Computed values

Task: estimate the RPBE result for a regular Hf-O bond near the interface of amorphous HfO2 on amorphous InGaZn4O7 (1.7 Å into the amorphous HfO2 from interface 2, total charge 0, reaction: among the atoms of Hf-O + HF, a step that breaks In-F, Zn-F, Hf-O, Hf-O and O-H and forms Zn-O, O-H, Hf-F and Hf-F) (remark: one path at one site in one model; may include a change elsewhere in the stack; not checked against measurements).
Answer: IS energy referenced to the separated reactants, neutral site and gas-phase HF 0.33 eV and energy of the final state with respect to the neutral site plus free HF 1.44 eV

Q: What does r²SCAN give for V_O defect in the interface region of SiO₂ on Si(001) (0.0 Å into the Si from interface 1, total charge 0, reaction: Si-Si + HF → Si-F + H-Si) (remark: one path at one site in one model; an end point may not be fully relaxed; the path dips below its start; the reactants have a lower arrangement; not checked against measurements)?
A: The IS energy referenced to the separated reactants, neutral site and gas-phase HF is -0.08 eV.

Task: estimate the RPBE result for an O vacancy near the SiO₂/strained-Si₀.₇₅Ge₀.₂₅(001) interface, strain set by Si (0.9 Å into the Si0.75Ge0.25 from interface 1, total charge 0, reaction: Si-Si + HF → Si-F + H-Si) (remark: one path at one site in one model; the reactants have a lower arrangement; not checked against measurements).
Answer: IS energy referenced to the separated reactants, neutral site and gas-phase HF 0.47 eV

Q: What does r2SCAN+rVV10 give for a regular Si-O bond near the interface of HfO2/SiO2 on Si0.75Ge0.25(001) strained to Si (0.5 Å into the amorphous SiO2 from interface 1, the upper (001) face of Si0.75Ge0.25 against SiO2, total charge 0, reaction: Si-O + HF → Si-F + H-O) (remark: one path at one site in one model; not checked against measurements)?
A: The IS energy referenced to the separated reactants, neutral site and gas-phase HF is -0.37 eV, the transition-state energy relative to the isolated neutral site and gas-phase HF is 0.59 eV and the energy of the final state with respect to the neutral site plus free HF is -0.20 eV.

Q: What does HSE06 give for a regular Si-O bond near the interface of orthorhombic Hf0.5Zr0.5O2(100) on amorphous SiO2 (0.6 Å into the amorphous SiO2 from interface 1, total charge 0, reaction: among the atoms of Si-O + HF, a step that breaks Hf-O, Hf-O, Si-O, Si-F and O-H and forms Hf-O, Hf-O, Si-F, Si-O and O-H) (remark: one path at one site in one model; may include a change elsewhere in the stack; not checked against measurements)?
A: The IS energy referenced to the separated reactants, neutral site and gas-phase HF is -0.88 eV and the energy of the final state with respect to the neutral site plus free HF is 1.07 eV.